formula, symmetry, case, functional, remark, result
gaseous TeO2(OH), -, name: hydroxodioxotellurium, binary-encounter-Bethe (BEB) theory on G0W0 levels//ωB97X-D3(BJ), not checked against measurements, electron energy at the peak of the ionisation cross section 86 eV
non-crystalline Ga-Zn oxide of metal composition Ga:Zn = 1:1, -, "O atom (bonded to 2 Ga and 1 Zn at 1.81 to 1.97 Å), defect-free, quenched sample 8", LAK on r2SCAN geometries, such values missed their lab check; a learned potential made the glass, ¹⁷O quadrupolar coupling constant C_Q 4.50 MHz
"B(CH₃)₃ + OH → B(CH₂)(CH₃)₂ + H₂O (abstraction, gas phase)", -, -, ωB97X-D3(BJ), -, entropy of the doublet transition state relative to the separated reactants at 298 K and 1 bar -117.0 J/(mol K); zero-point energy of the doublet transition state relative to the separated reactants -2.9 kJ mol⁻¹
Ge(001)-(2×1)-Cl surface, -, "reaction Ge2H6(g) + Cl* → GeH3* + GeH3Cl(g) (exchange with a surface group; the two bonds swap partners) at a surface Ge atom, 2.56 nm² cell", rev-vdW-DF2//r2SCAN+rVV10, not checked against measurements; a higher saddle may lie on the way; the saddle covers only a later part of the step, "activation barrier relative to the adsorbed state 1.78 eV; apparent barrier referenced to separated reactants 1.55 eV; energetic span δE, max(Ej − Ei) with state j after state i, desorption included 1.78 eV"
clean zb ZnS(110) slab, -, "etch step SOCl2(g) → Cl (on 1 Zn) + SOCl (on 1 S) (SOCl2 breaking its S-Cl bond), 1.22 nm² cell", rev-vdW-DF2//r2SCAN+rVV10, not checked against measurements, "adsorption energy of the reactant in the initial state, negative when bound -0.60 eV; energy of reaction, separated reactants to product -0.42 eV"
2×1-reconstructed (100) face of silicon with each row consisting of identically oriented OH–Si–Si–H dimers, -, "band of the Mo-O stretch of O bonded to Mo and Si (mixed with the Si-O stretch of O bonded to Mo and Si; one mode per cell) at the reacting site after the step O-H* + MoO2Cl2 → O-MoO2Cl* + HCl, 1.2 nm² cell", r2SCAN+rVV10, the product may have lower forms, ω_harm 554 cm^-1; harmonic frequency of the deuterated isotopologue (D replacing H) 554 cm^-1
an antiparallel bilayer of H-WTe2 on PtS2 in AbC BaB stacking, -, "sites lettered from the bottom, anions in capitals, strained to a common lattice", rev-vdW-DF2 with spin-orbit coupling, not checked against measurements, calculated band gap 0.17 eV
"ZrO₂(1̄11) (monoclinic, hydroxylated, bridging OH at 4.5 nm⁻²)", -, "surface O atom (bonded to 3 Zr, and to Ti of the adsorbate; 0.9 Å below the adsorbate-free surface's top heavy atom) beside intact adsorbed Ti(NMe2)4, coverage 0.75 per nm²", r2SCAN on r2SCAN+rVV10 geometries, a bond of the surface opens, "ground-state partial charge on O from Bader analysis -1.36 e; Bader charge on core-ionised O, counting the hole's positive charge -0.84 e"
the reaction HCOOH* → COOH* + H* on Ru(0001) precovered with 11.8 F per nm², -, 1.02 nm² cell, RPBE//rev-vdW-DF2, any barrier to entering the layer is left out, TS energy vs. gas-phase reactant 1.45 eV
hexagonal MoC, #187, interstitial Ga (Gaᵢ) diffusion, DFT-r2SCAN, not checked against measurements, "migration energy in the (001) plane 1.50 eV; Em (3D), upper bound 4.49 eV; transition-state solution energy of Ga, highest saddle, vs. elemental bulk Ga 8.49 eV"
HfZrO4, Pc, "Al on Hf's site next to N on O's site, polar orthorhombic phase, Hf and Zr in alternate (001) planes, charge -1, spin 1/2, on the O site with 2 Hf and 1 Zr at a mean 2.11 Å, about C1 symmetry, nucleus: Al with 5 O at 1.91 to 2.06 Å and 1 N at 1.97 Å, part of the defect, 1.97 Å from the atom with the most spin", PBEsol on HSE06 geometries, this charge is never the stable one; the isotropic part lacks core polarization, ²⁷Al isotropic hyperfine coupling constant -34.7 MHz; ²⁷Al dipolar hyperfine coupling b (A∥ = a_iso + 2b) 0.91 MHz
AlN, -, "Na_Al, charge 0, spin 1, about Cs symmetry, nucleus: N with 3 Al at 1.82 to 1.84 Å and 1 Na at 2.20 Å, 3.55 Å from the atom with the most spin", DFT-HSE06, -, p contribution to the site's PAW-sphere spin magnetisation 0.046 electrons
monoclinic HfO₂, #14, "(Nb_Hf–N_O) defect complex, charge +1, spin 1/2, on the O site with 3 Hf at a mean 2.08 Å, about C1 symmetry, nucleus: Hf with 6 O at 2.04 to 2.24 Å and 1 N at 2.17 Å, 2.17 Å from the atom with the most spin", PBEsol on HSE06 geometries, this charge is never the stable one, Voronoi spin population of the atom 0.003 electrons
reaction SiH₂I₂* → SiHI₂* + H* on Si-terminated CoSi₂(111) precovered with 3.4 acac per nm², -, "1.49 nm² cell, acac: acetylacetonate", rev-vdW-DF2, "the layer has a lower arrangement that the search missed; the surface itself rearranges; counts from the reactant's rearranged layer; the top may be too high, as its layer is in a higher form than the reactant's", Si-H bond length in the transition state (breaking bond) 1.62 Å; magnitude of the imaginary frequency at the transition state in the rigid-slab approximation 239 cm^-1; total net Bader charge of the adsorbed species in the TS geometry -0.27 e; ΔZPE‡ (forward) -0.08 eV
the reaction HCN* → CN* + H* on Al/Co-terminated CoAl(110) precovered with 14.3 Al per nm², -, 0.91 nm² cell, optB88-vdW//rev-vdW-DF2, the same calculation in rev-vdW-DF2 missed its lab check on clean surfaces' barriers, "activation energy from the adsorbed reactant 1.53 eV; reverse reaction barrier with respect to separately adsorbed products 1.57 eV; TS energy vs. gas-phase reactant -0.26 eV; TS energy shift, covered minus clean surface, gas-referenced 0.91 eV"
single Mg-for-Mo substitution 1.7 Å deep in the Si-terminated (101̄1) slab of hexagonal MoSi₂, -, Mg relaxes off the site, r2SCAN+rVV10 on rescaled rev-vdW-DF2 geometries, the same calculation in rev-vdW-DF2 missed its lab check on pure metals, "ΔE_sub (Mg from Mg(s), Mo to Mo(s)) 1.53 eV; segregation energy ΔE_seg referenced to a like site 4.6 Å beneath the surface (negative values favour this site) -1.30 eV"
"an SnS-type monolayer of SnGeSeTe (Ge and Te above, Sn and Se below)", -, "in a form with no polar shift, on its own relaxed lattice", DFT-r2SCAN, not checked against measurements, energy difference ΔE relative to the polar phase 65.79 meV per 4-atom cell
β-Si₃N₄, #176, "(Oᵢ–P_Si) defect complex, charge 0, Cs symmetry, local vibrational mode: the highest of 3, mainly a stretch of P-O", HSE06 at r2SCAN's lattice, -, harmonic vibrational wavenumber 1211 cm^-1
"amorphous multicomponent oxide with In, Ga and Zn cations in a mole ratio of 2:3:1", -, "O atom (bonded to 2 In, 1 Ga and 1 Zn; 2.69 Å from the defect) at an O vacancy holding one H (charge +1; as H on metal; the missing O was bonded to 3 In and 1 Ga; nearest metals In at 2.3 Å, In at 2.4 Å, Ga at 2.4 Å, In at 2.5 Å and Ga at 2.8 Å)", HSE06 on r2SCAN geometries, such values missed their lab check; a learned potential made the glass, ¹⁷O quadrupolar coupling constant C_Q 3.68 MHz
SnSSe (Se-Sn-S from the bottom) on PtSe₂ bilayer midway between AbC AbC and AbC BcA stacking, -, "sites lettered from the bottom, anions in capitals, strained to a common lattice", optB86b-vdW, not checked against measurements, potential step ΔV (upper minus lower vacuum) -264.5 mV
clean wurtzite ZnO(101̄0), -, "surface Zn atom (bonded to 2 O, and to 2 F of the adsorbate; 0.1 Å below the adsorbate-free surface's top heavy atom) beside reacted MoF6 (split into F5MoO (with O from the slab, on Zn) and F (on Zn)), coverage 0.75 per nm²", r2SCAN ΔSCF on r2SCAN+rVV10 geometries, "its lab check passed, but had no case like this; other products may be lower", XPS chemical shift of Zn 2p3/2 from the substrate component 0.94 eV; Zn 2p3/2 initial-state shift vs. the substrate line 0.50 eV; final-state contribution to the Zn 2p3/2 core-level shift relative to the substrate peak 0.44 eV
reaction AlH3(N(CH3)3)* → AlH2(N(CH3)3)* + H* on Al/Sc-terminated Al3Sc(111) precovered with 3.4 N(CH3)2 per nm², -, 1.16 nm² cell, harmonic transition-state theory on r2SCAN+rVV10//rev-vdW-DF2, "the same calculation in rev-vdW-DF2 missed its lab check on clean surfaces' barriers; the layer rearranges into a higher form than its reference, and a lower one may exist; may be too fast, as any rise to the separated fragments isn't counted", "log10(reaction probability per collision from the gas) at 300 °C, site blocking by the layer ignored -0.4"
AlAs, -, "Zn_Al, in its lowest form at each charge", DD-r2SCAN, not checked against measurements, isotropic elastic dipole in charge state -1 with the Fermi level at the VBM (positive for lattice expansion) 0.2 eV
anion-substituted WZ AlN ([P] = 2.08% of anions), -, "stress-free, Al48PN47 cell, uniform polarization reversal through the layered hexagonal structure", r2SCAN+rVV10, -, volume per cation at the transition state 19.85 Å³; axial ratio c/a of the saddle-point configuration 1.287; calculated band gap (at the transition state) 3.67 eV